Computed values

the reaction Ir(MeCp)(chd)* → Ir(MeCp)* + chd* on Ir(111) precovered with 1.2 (MeCp) per nm², 1.61 nm² cell, chd: 1,3-cyclohexadiene / harmonic transition-state theory on RPBE//rev-vdW-DF2 (remark: the path may rise further; any barrier to entering the layer is left out; only an estimate, as no saddle converged; may be too fast, as any rise to the separated fragments isn't counted) / log10 of the unblocked reaction probability per gas-surface encounter at 300 °C (no blocking by the layer): -24.1
amorphous In-Ga-Zn-O (In:Ga:Zn = 1:2:1), O atom (bonded to 2 In, 1 Ga and 1 Zn; 2.54 Å from the defect) at interstitial H (charge +1; as a hydroxyl; nearest metals Zn at 2.4 Å, Ga at 2.5 Å, In at 2.7 Å, Zn at 2.8 Å and Zn at 2.9 Å) / HSE06 on r2SCAN geometries (remark: such values missed their lab check; a learned potential made the glass) / ¹⁷O C_Q: 4.31 MHz
zircon-type ZrSiO₄, substitutional P impurity at the Si site (PSi), charge 0, spin 1/2, about Cs symmetry, nucleus: Si with 4 O at 1.61 to 1.63 Å, 3.67 Å from the atom with the most spin, mean of 2 alike / DD-PBE0 on HSE06 geometries (remark: this charge is never the stable one) / Voronoi spin population of the atom: 0.005 electrons
rupture of the Si–N linkage upon H₂PO₄⁻ attack on Si(NHSiH₃)(NH₂)₂–NH₂ (a molecular model of silicon nitride) in aqueous media, 3 extra explicit H2O, [etchant] = 1 M, associative pathway / ωB97M-V/C-PCM//B3LYP-D4 (remark: this method missed its lab check; ωB97M-V's Si-N barriers are far below those from measured etch rates) / effective activation Gibbs energy at 25 °C (maximum rise above the lowest preceding minimum, reactants included): 40.4 kJ mol⁻¹ / log10 of the Eyring rate constant per bond (s⁻¹) at 25 °C and 1 M etchant: 5.7
surface reaction CH₃CH(CH₃)OH* → CH₃C(CH₃)OH* + H* on the (111) face of rhodium at an initial methylcyclopentadienyl (MeCp) coverage of 1.9 nm⁻², 1.57 nm² surface supercell / harmonic transition-state theory on rev-vdW-DF2 (remark: this method missed its lab check on clean surfaces' barriers; may be too fast, as any rise to the separated fragments isn't counted) / log10 k_f(200 °C) in s⁻¹: 6.1 / log10 k_f(300 °C) in s⁻¹: 7.3 / log10 k_f(400 °C) in s⁻¹: 8.1
gaseous Ta(NEt)Br3, name: tribromo(ethylimido)tantalum / binary-encounter-Bethe (BEB) theory on G0W0 levels//ωB97X-D3(BJ) (remark: not checked against measurements) / total ionization cross section at an incident electron energy of 10 eV: 0.0350 Å² / total ionization cross section at an incident electron energy of 12 eV: 1.03 Å² / total ionization cross section at an incident electron energy of 15 eV: 4.87 Å² / total ionization cross section at an incident electron energy of 20 eV: 11.1 Å² / total ionization cross section at an incident electron energy of 30 eV: 18.9 Å² / total ionization cross section at an incident electron energy of 50 eV: 24.5 Å²
ZnO, pair made of a substitutional Cu impurity at the Zn site and a substitutional S impurity at the O site (CuZn–SO), charge 0, spin 1/2, about Cs symmetry, nucleus: Zn with 3 O at 1.96 Å and 1 S at 2.25 Å, 3.66 Å from the atom with the most spin, mean of 2 alike / PBEsol on HSE06 geometries / ⁶⁷Zn quadrupolar coupling constant C_Q: 8.73 MHz / Voronoi spin population of the atom: 0.006 electrons
amorphous In-Ga-Zn oxide (In:Ga:Zn = 3:1:2), O atom (bonded to 1 In and 2 Ga; 2.78 Å from the defect) at interstitial H (charge +1; as a hydroxyl; nearest metals Zn at 2.4 Å, Zn at 2.5 Å, Zn at 2.7 Å, Zn at 2.8 Å and Ga at 3.1 Å) / LAK on r2SCAN geometries (remark: such values missed their lab check; a learned potential made the glass; the sign means little, as η is near 1) / ¹⁷O C_Q: 4.27 MHz
forward step dmap* + H₂O₂* → Hdmap* + OOH* on copper(111), Hdmap: 1-dimethylamino-2-propanol, dmap: 1-dimethylamino-2-propoxide / harmonic transition-state theory on RPBE//rev-vdW-DF2 / log10 of the forward rate constant in site⁻¹ s⁻¹ at 200 °C and unit coverages: 10.8 / log10 of the forward rate constant in site⁻¹ s⁻¹ at 300 °C and unit coverages: 11.0 / log10 of the forward rate constant in site⁻¹ s⁻¹ at 400 °C and unit coverages: 11.1 / log₁₀(k_−1/s⁻¹), reverse step, per site with θ = 1 for each reacting adsorbate, T = 300 °C: 12.2
amorphous indium zinc oxide with an atomic In:Zn ratio of 1:2, O atom (bonded to 1 In and 3 Zn at 1.92 to 2.22 Å), quenched, defect-free, sample ID 6 / r²SCAN (remark: such values missed their lab check; a learned potential made the glass) / ¹⁷O C_Q: -2.05 MHz / quadrupolar asymmetry parameter η_Q: 0.19
free-standing (011) slab of polar orthorhombic (Pca21) Hf₀.₅Zr₀.₅O₂ with 8 cation layers, spontaneous polarization along c, Hf/Zr/Hf/Zr plane sequence, 4 H₂O/37 Å² adsorbed on each face, 1 H⁺/37 Å² shifted from the + face to the − face / r2SCAN+rVV10 (remark: not checked against measurements; the bare film is only metastable; some molecules are loosely bound and turn easily; sensitive to the arrangement of H) / ionization energy shift with respect to the bare film (referenced to the bulk band edge, average of both faces): 0.21 eV
Si2Cl6 adsorbed on Si-terminated TaSi2(10-12) precovered with 11.8 Si per nm², 1.53 nm² cell / optB88-vdW//rev-vdW-DF2 (remark: the same calculation in rev-vdW-DF2 missed its lab check on clean surfaces) / E_ads (negative if bound): -0.87 eV / adsorption energy relative to that on the clean surface (positive = destabilized): -0.20 eV
free-standing Hf₀.₅Zr₀.₅O₂ slab (parent phase: monoclinic P21/c, orientation: (001), cation layers: 6), layer-ordered Hf/Zr, (2×1) surface cell, no adsorbates, 1 Ca on Hf sites with 1 O vacancy per 53 Å² cell, dopants one cation layer below the surface on the face with the lower pre-doping vacuum level / one-shot HSE06 on r2SCAN+rVV10 orbitals and geometries (remark: not checked against measurements) / solution energy per calcium atom from rock-salt CaO, releasing monoclinic HfO₂: 0.478 eV per Ca
one cadmium atom on an unsupported 1T-phase HfS₂ monolayer with one sulfur vacancy on the upper side, transition state for permeation through the layer / r2SCAN+rVV10 / z (mid-plane of the sheet = 0): -0.45 Å / Cd Bader charge: -0.02 e / shortest Cd-S distance: 2.52 Å / shortest Cd-Hf distance: 2.63 Å / E_def of the sheet: 2.54 eV
amorphous In-Ga-Zn-O (In:Ga:Zn = 1:1:4), O atom (bonded to 2 In and 2 Zn; 3.00 Å from the defect) at an O vacancy holding one H (charge +1; as H on metal; the missing O was bonded to 1 In, 1 Ga and 2 Zn; nearest metals Ga at 1.8 Å, Zn at 2.0 Å, In at 2.5 Å, Zn at 2.6 Å and Ga at 3.2 Å) / r²SCAN (remark: such values missed their lab check; a learned potential made the glass) / ¹⁷O C_Q: -2.23 MHz / quadrupolar asymmetry parameter η_Q: 0.88
wurtzite GaN in P63mc, Fe on Ga's site next to a vacancy of N, in its lowest form at each charge / r²SCAN (remark: not checked against measurements) / minimum principal component of the elastic dipole tensor for q = 0 (positive = expansive): -6.8 eV / middle principal value of the elastic dipole tensor P_ij at q = 0 (positive = expands the crystal): -3.1 eV / largest principal value of the elastic dipole tensor in charge state 0 (positive for lattice expansion): -2.1 eV
pristine Mo(110), band of the antisymmetric Mo-N stretch of N bonded to two C and two Mo (mixed with the skeletal bend at N bonded to two C and two Mo; one mode per cell) at the reacting site before the step NMe2* → NMe* + CH3* (earlier: NMe2 is adsorbed alone), 1.1 nm² supercell / GGA-PBEsol (remark: not checked against measurements) / out-of-plane IR intensity per cell: 0.0 km/mol
N_O-H complex near the a-Al₂O₃/a-InGaZnO₄ interface, z = 0.2 Å into amorphous InGaZnO₄, with z = 0 at interface 1 / TASK (remark: one site in one model; a metastable level in HSE06; the glass itself may hold the carrier; the passivant doesn't stay bonded at the defect; the same calculation in HSE06 missed its lab check) / thermodynamic transition level ε(+1/0) relative to the valence band maximum of amorphous InGaZnO₄: 0.14 eV
CdI₂(s), layer structure, SG P3m1, 13 f.u./primitive cell / rev-vdW-DF2 / density ρ: 5.591 g cm⁻³ / lattice constant a: 4.287 Å / lattice constant c: 88.843 Å
reconstructed C54 TiSi₂(001) slab with 11.5 F per nm² adsorbed, reaction 1/2 F2(g) → F(surface), surface unit cell of 1.57 nm² / r2SCAN+rVV10 (remark: not checked against measurements; a rebuilt layer, which a real surface needn't reach) / average ΔE of reaction over the coverage range from zero to the present coverage: -4.43 eV / average reaction energy from 7.7 per nm² to this coverage: -4.36 eV
AbC–BccB-stacked parallel van der Waals heterobilayer of GaSe-type AlSe on HfSe₂, stacking order: bottom → top, anions: uppercase, in-plane lattices: strained to match / optB86b-vdW (remark: not checked against measurements; sensitive to the choice of valence shells) / energy relative to AbC AbbA stacking: 16.24 meV per unit cell / vertical separation between the closest atomic planes of neighboring layers: 3.239 Å
clean GaSb(110), reaction Ga(C2H5)3(g) → Ga(C2H5)2* + C2H5* (dissociative adsorption; Ga(C2H5)2 goes to the Sb atom and C2H5 to the Ga atom) at two bonded surface atoms (bare Ga and bare Sb), 1.58 nm² cell / HSE06-D3(BJ)//r2SCAN+rVV10 (remark: not checked against measurements) / adsorption energy before reaction (negative if bound): -1.40 eV / E(product) − E(separated reactants): -1.77 eV
α-SiO₂ (cristobalite) (101) functionalized with 4.9 OCH₃ groups per nm², etch step (*O)3Si(OCH3) + HF(g) + NH3(g) → (*O)3SiF + CH3OH(g) + NH3(g) (HF replacing OCH3, with NH3 as the proton's relay), 1.63 nm² supercell / HSE06-D3(BJ)//r2SCAN+rVV10 / calculated HOMO–LUMO gap of the thin slab before the step, including surface states: 6.95 eV / highest occupied level of the slab relative to the vacuum level before reaction: -7.59 eV / vacuum-aligned LUMO level of the starting slab: -0.64 eV / calculated E_g (thin slab with surface states, after the step, any gaseous product desorbed): 7.09 eV / highest occupied energy level of the slab relative to vacuum after the reaction step and removal of any gaseous product: -7.70 eV / lowest unoccupied orbital energy ε_LUMO of the slab relative to E_vac (post-step, any volatile product removed): -0.61 eV
gas-phase dissociative electron attachment e⁻ + Ru(CO)(tBu-dad) → Ru(tBu-dad)⁻ + CO, tBu-dad: 1,4-di-tert-butyl-1,4-diazabutadiene / PBE0-D3(BJ)//ωB97X-D3(BJ) (remark: not checked against measurements; a ground state's spin is unsure) / 0 K thermochemical threshold energy: 2.02 eV